DFT results

compound & symmetry & system & experiment & method & calculated energy gap [eV] \\
\hline
Lu$_8$O$_8$H$_7$F & R3m & at p = 15 GPa & - & HSE06 hybrid DFT & 4.35 \\
scheelite-type ZrSiO$_4$ & - & (110) biaxial strain, ε = -0.75% & unstrained ZrSiO4 (body-centred tetragonal, I41/amd): band gap = 6.5 eV (approximate experimental value) & HSE06 hybrid DFT & 6.06 \\
NaNbO3 & P4mm & +5.4% shear strain between [001] and [110] & unstrained NaNbO3 (Pbcm): band gap = 3.4 eV (approximate typical value) & TASK & 2.95 \\
AgTe2O5 & C2/c & -1.6% biaxial strain in the (001) plane & - & EV93 & 0.00 \\
Ru$_3$PtPdNi$_7$ & Pmmm & - & - & PBEsol+SOC & 0.00 \\
Ag$_4$Cu$_3$Al & I4/mmm & +1.2% uniaxial deformation along [001] & - & DFT (PBEsol) & 0.00 \\
Pt$_6$ZnSb & P4/mmm & (001) biaxial strain, ε = +2.4% & - & DFT-LDA & 0.00 \\
ordered Cd$_{0.375}$Hg$_{0.625}$O & P1 & at p = 8 GPa & - & GW (G0W0 from r2SCAN) & 1.44 \\
TiWCo4Ag2 & P-4m2 & - & - & PBEsol+DMFT & 0.00 \\
CrCo & Pnma & at 5 GPa & - & SOGGA11 & 0.00 \\
S & C2/m & at p = 4 GPa & S (native sulfur, Fddd) at ambient pressure: band gap = 2.6 eV (approximate) & rev-vdW-DF2 & 0.00 \\
PbHg$_3$S$_2$Se$_2$ & Fmm2 & - & - & LDA (VWN) & 0.65 \\